Compound & Symmetry & System & Theory & Remark & Result \\
\hline
the aqueous cleavage of the Si-C bond of Si(OH)3-C2H5 (a cluster model of a low-k film, as made or after a plasma) by acid hydrolysis with H3O⁺ & - & 3 further explicit waters, etchant at 1 mol/L, dissociative path & r²SCAN-D4/SMD//B3LYP-D4 & this method missed its lab check; probably too high, as the hydronium must stay beside the bond & Gibbs energy of the reactant complex relative to the separated reactants (25 °C) 21.5 kJ/mol; Gibbs energy of the first transition state relative to the separated reactants (Si-C breaks and H transfer, 25 °C) 152.9 kJ/mol; Gibbs energy of the intermediate relative to the separated reactants (with the bond broken and nothing in its place, 25 °C) 113.7 kJ/mol; Gibbs energy of the product complex relative to the separated reactants (25 °C) -64.0 kJ/mol \\
zinc-blende CdTe & F-43m & vacancy of Cd, net spin 0 μB at charge 0 and 1 μB at charge -1 & DD-r²SCAN & one charge is never the lowest (negative U) & mass-weighted displacement ΔQ between the charge states (0/-1) 19.71 amu^½ Å; largest displacement of an atom between the charge states (0/-1) 0.98 Å \\
29.8 H/nm² adsorbed on the initially bare 4H-SiC (11-20) surface & - & reaction 1/2 H2(g) → H(surface), 1.07 nm² supercell & HSE06//r²SCAN+rVV10 & r2SCAN+rVV10 missed its lab check on metals; a rebuilt layer, which a real surface needn't reach & mean reaction energy (from zero up to this coverage) -0.66 eV; mean reaction energy (from 22.4 per nm² up to this coverage) -0.14 eV \\
α-cristobalite SiO2(101) with 4.9 single silanols per nm² & - & I atom (in a molecule with no bond to the surface; bonded to 5 F) of intact adsorbed IF5, coverage 0.61 per nm² & r²SCAN+rVV10 & - & shortest bond length I-F 1.83 Å; longest bond length I-F 1.95 Å; height above the adsorbate-free surface's top heavy atom 1.7 Å \\
amorphous-phase AlOF & - & ligand transfer F* + SiBr4 → Br* + SiFBr3, which hands Br to a top Al atom (originally bonded to 4 F and 2 O), 1.39 nm² supercell & rev-vdW-DF2//r²SCAN+rVV10 & r2SCAN+rVV10 missed its lab check on barriers; a lower path may exist; one site of one small amorphous model; the barrier may be largely the molecule's release from another site; the starting site has a lower form & activation barrier (from the adsorbed state) 1.42 eV; transition-state energy (relative to the separated reactants) 0.86 eV; reverse barrier (from the adsorbed products) 0.68 eV \\
amorphous multicomponent oxide with In, Ga and Zn cations in a mole ratio of 3:2:1 & - & Ga atom (bonded to 4 O at 1.82 to 1.88 Å), non-defective cell, melt-quench realization 7 & r²SCAN with semicore states & such values missed their lab check; a learned potential made the glass & quadrupole coupling C_Q of ⁷¹Ga -23.1 MHz \\
Si0.5Ge0.5(100)-(2×1), with one Cl on each dimer atom & - & surface Cl atom (bonded to Ge, and to Al of the adsorbate; 0.1 Å above the adsorbate-free surface's top heavy atom) beside reacted AlMe3 (split into C2H6AlCl (with Cl from the slab, on Cl) and CH3 (on Si)), coverage 0.82 per nm² & PBEsol ΔSCF on r²SCAN+rVV10 geometries & its lab check passed, but had no case like this; one random arrangement of the alloy; other products may be lower & core-level Cl 2p3/2 binding energy (from the vacuum level of the adsorbate-free surface, calibrated to one measured line) 204.84 eV \\
clean m-ZrO2(-111) & - & C atom (in C3H9Si; bonded to 3 H and Si; one of 3 alike) of reacted SiMe3F (split into C3H9Si (on O) and F (on Zr)), coverage = 0.75/nm2 & r²SCAN on r²SCAN+rVV10 geometries & other products may be lower & Bader charge of C (ground state) -0.77 e; Bader charge of C (with the core hole, counting its charge) -1.42 e; adsorbate's gain of Bader electrons with the core hole (which overstates the charge transfer) 0.13; range of the initial-state C 1s shifts over the like atoms (highest less lowest) 0.36 eV \\
Ni2Al3 & P-3m1 & O atoms randomly occupying interstitial sites, 12.0 per 100 lattice sites, begun near sites of Ni, with those atoms pushed between the sites instead, atoms at rest, averaged over directions & PBEsol + Kubo-Greenwood & not checked against measurements; not fully relaxed & residual resistivity 150 μΩ cm; residual resistivity per defect concentration 12 μΩ cm per % of sites \\
α-quartz GeO2 & P3121 & vacancy of Ge next to interstitial H, charge 0, C1 symmetry, atom: the defect's O, with 1 O and 1 Ge as neighbours & DFT-r2SCAN & - & single-atom (Einstein) wavenumber (stiffest axis, with all other atoms held) 686 cm-1; single-atom (Einstein) wavenumber (middle axis, with all other atoms held) 542 cm-1; single-atom (Einstein) wavenumber (softest axis, with all other atoms held) 177 cm-1 \\
gaseous Cu(allyl)2 & - & name: bis(allyl)copper & G0W0@ωB97X-D3(BJ)//ωB97X-D3(BJ) & not checked against measurements & binding energy of occupied level 7 (counted from the highest, with levels of like energy grouped) 10.3 eV; binding energy of occupied level 8 (counted from the highest, with levels of like energy grouped) 10.6 eV; binding energy of occupied level 9 (counted from the highest, with levels of like energy grouped) 10.7 eV; binding energy of occupied level 10 (counted from the highest, with levels of like energy grouped) 11.0 eV; binding energy of occupied level 11 (counted from the highest, with levels of like energy grouped) 11.3 eV; binding energy of occupied level 12 (counted from the highest, with levels of like energy grouped) 12.3 eV \\
alpha-Al2O3 & R-3c & Y on Al's site next to a vacancy of O, net spin 0 μB at charge +2 and 1 μB at charge +1, in a metastable form at charge +2 & HISS & such barriers missed their lab check, and real ones can be far lower & classical capture barrier from the configuration-coordinate curves (hole capture at charge +1) 1.10 eV; Marcus capture barrier (hole capture at charge +1) 1.04 eV \\
t-phase Hf0.5Zr0.5O2 (space group P42/nmc) with 12.5 cation% La and 6.25 cation% Mo & - & stress-free, Hf13Zr13La4Mo2O64 SQS supercell, one configuration & DFT-r2SCAN & not checked against measurements; the tetragonal cell is distorted, and is tetragonal only on average & shortest edge of the pseudocubic cell 5.160 Å; middle edge of the pseudocubic cell 5.163 Å; longest edge of the pseudocubic cell 5.343 Å \\
the reaction HfNF2* + H* → HfNF* + HF* on Hf/N-terminated HfN(100) & - & - & RPBE//rev-vdW-DF2 & freeing the products takes more than this barrier; the path's real top is probably higher; a lower minimum lies just before the saddle; only an estimate, as no saddle converged; a reactant or product has no intact minimum & activation barrier from the separately adsorbed reactants 2.51 eV \\
non-crystalline Ga-Zn oxide of metal composition Ga:Zn = 1:1 & - & Ga atom (bonded to 4 O; 2.98 Å from the defect) at interstitial H (charge -1; as H on metal; nearest metals Zn at 1.6 Å, Ga at 1.8 Å, Zn at 2.4 Å, Ga at 3.0 Å and Zn at 3.1 Å) & HSE06 on r²SCAN geometries & such values missed their lab check; a learned potential made the glass; usually not the lowest form at this charge & quadrupole coupling C_Q of ⁷¹Ga 13.9 MHz \\
amorphous In-Ga-Zn oxide (In:Ga:Zn = 1:1:2) & - & Zn atom (bonded to 4 O; 3.89 Å from the defect) at an O vacancy holding one H (charge +1; as H on metal; the missing O was bonded to 1 In and 2 Zn; nearest metals Zn at 1.9 Å, Zn at 1.9 Å, In at 2.8 Å, Ga at 3.2 Å and Ga at 3.4 Å) & DFT-r2SCAN & such values missed their lab check; a learned potential made the glass & quadrupole coupling C_Q of ⁶⁷Zn 31.1 MHz; field-gradient asymmetry η 0.34 \\